Calculated properties

DFT (r2SCAN) gives ZrSrN2 (R-3m, rhombohedral) a bulk elastic modulus of 162 GPa. DFT (r2SCAN) gives Ga6CoFe (Cmmm, orthorhombic) a mass density of 7.15 g/cc, a decomposition energy (negative if stable) of -4 meV atom⁻¹, a cohesive energy of the solid of 3.45 eV atom⁻¹ and a total density of states (TDOS) at EF of 0.10 per eV per atom.